First-principles data

Calculations on Ca3AuAl3Sn2 (space group P-62m) with DFT (r2SCAN) yield an absorption of a small sphere in water (400 to 700 nm) of 14 μm²/μm³ and an absorption of a small sphere in water (700 to 1350 nm) of 3.1 μm²/μm³.
Calculations on Nb5Ge2As (space group I4/mcm) with DFT (r2SCAN) yield an absorption of a small sphere in water (400 to 700 nm) of 14 μm²/μm³ and an absorption of a small sphere in water (700 to 1350 nm) of 5.8 μm²/μm³.
With r2SCAN+rVV10, we obtain for NaGaPo2 (space group I4/mcm, No. 140) an absorption of a small sphere in water (400 to 700 nm) of 11 μm²/μm³ and an absorption of a small sphere in water (700 to 1350 nm) of 1.1 μm²/μm³.
With DFT (r2SCAN), we obtain for BaAg10Zn2 (space group Fmmm) an absorption of a small sphere in water (400 to 700 nm) of 24 μm²/μm³ and an absorption of a small sphere in water (700 to 1350 nm) of 2.5 μm²/μm³.
Calculations on Ag5Au6Ga (space group Immm, No. 71) with DFT (r2SCAN) yield an absorption of a small sphere in water (400 to 700 nm) of 30 μm²/μm³ and an absorption of a small sphere in water (700 to 1350 nm) of 1.3 μm²/μm³.
Calculations on Cr3AlC2 (space group P63/mmc, No. 194) with DFT (r2SCAN) yield an absorption of a small sphere in water (400 to 700 nm) of 14 μm²/μm³ and an absorption of a small sphere in water (700 to 1350 nm) of 5.8 μm²/μm³.
With r2SCAN+rVV10, we obtain for La4Sb2O (space group I4/mmm, No. 139) an absorption of a small sphere in water (400 to 700 nm) of 17 μm²/μm³ and an absorption of a small sphere in water (700 to 1350 nm) of 12 μm²/μm³.
With DFT (r2SCAN), we obtain for Mg3RuRh2Ga3 (space group P-62m) an absorption of a small sphere in water (400 to 700 nm) of 18 μm²/μm³ and an absorption of a small sphere in water (700 to 1350 nm) of 5.3 μm²/μm³.
With DFT (r2SCAN), we obtain for Nb2Ni3Ga (space group Fmmm) an absorption of a small sphere in water (400 to 700 nm) of 9.8 μm²/μm³ and an absorption of a small sphere in water (700 to 1350 nm) of 3.6 μm²/μm³.
With DFT (r2SCAN), we obtain for Fe2RhAu (space group P4/mmm, No. 123) an absorption of a small sphere in water (400 to 700 nm) of 13 μm²/μm³ and an absorption of a small sphere in water (700 to 1350 nm) of 4.7 μm²/μm³.
Calculations on CaMgAuAl (space group C2/m, No. 12) with DFT (r2SCAN) yield an absorption of a small sphere in water (400 to 700 nm) of 19 μm²/μm³ and an absorption of a small sphere in water (700 to 1350 nm) of 5.4 μm²/μm³.
With DFT (r2SCAN), we obtain for MnFeN2 (space group R3m, No. 160) an absorption of a small sphere in water (400 to 700 nm) of 17 μm²/μm³ and an absorption of a small sphere in water (700 to 1350 nm) of 6.5 μm²/μm³.
Calculations on AuAlSn (space group P4/nmm) with DFT (r2SCAN) yield an absorption of a small sphere in water (400 to 700 nm) of 9.4 μm²/μm³ and an absorption of a small sphere in water (700 to 1350 nm) of 4.5 μm²/μm³.
With DFT (r2SCAN), we obtain for Au2GeTe (space group R-3m, No. 166) an absorption of a small sphere in water (400 to 700 nm) of 12 μm²/μm³ and an absorption of a small sphere in water (700 to 1350 nm) of 2.3 μm²/μm³.
Calculations on BaAgAuBi2 (space group P21/m) with r2SCAN+rVV10 yield an absorption of a small sphere in water (400 to 700 nm) of 16 μm²/μm³ and an absorption of a small sphere in water (700 to 1350 nm) of 6.9 μm²/μm³.
Calculations on La6Ag5Zn (space group Immm, No. 71) with DFT (r2SCAN) yield an absorption of a small sphere in water (400 to 700 nm) of 27 μm²/μm³ and an absorption of a small sphere in water (700 to 1350 nm) of 7.1 μm²/μm³.
With DFT (r2SCAN), we obtain for Ca3Mg2Pd4 (space group C2/m, No. 12) an absorption of a small sphere in water (400 to 700 nm) of 33 μm²/μm³ and an absorption of a small sphere in water (700 to 1350 nm) of 6.5 μm²/μm³.
Calculations on Zr3OsCu (space group Cmcm) with DFT (r2SCAN) yield an absorption of a small sphere in water (400 to 700 nm) of 14 μm²/μm³ and an absorption of a small sphere in water (700 to 1350 nm) of 4.5 μm²/μm³.
Calculations on Pt7AlSi2 (space group I4/mmm, No. 139) with DFT (r2SCAN) yield an absorption of a small sphere in water (400 to 700 nm) of 13 μm²/μm³ and an absorption of a small sphere in water (700 to 1350 nm) of 4.2 μm²/μm³.
Calculations on Ti5Mo4Pd (space group P4/mmm, No. 123) with DFT (r2SCAN) yield an absorption of a small sphere in water (400 to 700 nm) of 13 μm²/μm³ and an absorption of a small sphere in water (700 to 1350 nm) of 3.8 μm²/μm³.
Calculations on Pd8ZnBi2 (space group C2/m, No. 12) with DFT (r2SCAN) yield an absorption of a small sphere in water (400 to 700 nm) of 17 μm²/μm³ and an absorption of a small sphere in water (700 to 1350 nm) of 4.6 μm²/μm³.
Calculations on Ti5Co4Ag (space group P4/mmm) with DFT (r2SCAN) yield an absorption of a small sphere in water (400 to 700 nm) of 9.6 μm²/μm³ and an absorption of a small sphere in water (700 to 1350 nm) of 6.5 μm²/μm³.
With DFT (r2SCAN), we obtain for WMoRh2 (space group Pmm2, No. 25) an absorption of a small sphere in water (400 to 700 nm) of 7.4 μm²/μm³ and an absorption of a small sphere in water (700 to 1350 nm) of 4.3 μm²/μm³.
With DFT (r2SCAN), we obtain for Ag9InAl2 (space group P4/mmm) an absorption of a small sphere in water (400 to 700 nm) of 22 μm²/μm³ and an absorption of a small sphere in water (700 to 1350 nm) of 2.3 μm²/μm³.
With DFT (r2SCAN), we obtain for Sc7Ga3N2 (space group Cmmm) an absorption of a small sphere in water (400 to 700 nm) of 14 μm²/μm³ and an absorption of a small sphere in water (700 to 1350 nm) of 3.7 μm²/μm³.
With DFT (r2SCAN), we obtain for Zr6Al7 (space group R-3m, No. 166) an absorption of a small sphere in water (400 to 700 nm) of 14 μm²/μm³ and an absorption of a small sphere in water (700 to 1350 nm) of 3.8 μm²/μm³.
With DFT (r2SCAN), we obtain for LaZn (space group Cmcm, No. 63) an absorption of a small sphere in water (400 to 700 nm) of 24 μm²/μm³ and an absorption of a small sphere in water (700 to 1350 nm) of 4.2 μm²/μm³.
With DFT (r2SCAN), we obtain for Mg2Ni3Sb (space group R-3m, No. 166) an absorption of a small sphere in water (400 to 700 nm) of 19 μm²/μm³ and an absorption of a small sphere in water (700 to 1350 nm) of 5.1 μm²/μm³.
Calculations on CaPtAs (space group P-6m2) with DFT (r2SCAN) yield an absorption of a small sphere in water (400 to 700 nm) of 25 μm²/μm³ and an absorption of a small sphere in water (700 to 1350 nm) of 6.3 μm²/μm³.
With r2SCAN+rVV10, we obtain for HfTaTe4 (space group C2/m, No. 12) an absorption of a small sphere in water (400 to 700 nm) of 18 μm²/μm³ and an absorption of a small sphere in water (700 to 1350 nm) of 8.3 μm²/μm³.
With DFT (r2SCAN), we obtain for Y4Pt3Cu (space group Pm, No. 6) an absorption of a small sphere in water (400 to 700 nm) of 19 μm²/μm³ and an absorption of a small sphere in water (700 to 1350 nm) of 6.5 μm²/μm³.
Calculations on Zr3CSe3 (space group P21/m, No. 11) with DFT (r2SCAN) yield an absorption of a small sphere in water (400 to 700 nm) of 15 μm²/μm³ and an absorption of a small sphere in water (700 to 1350 nm) of 5.9 μm²/μm³.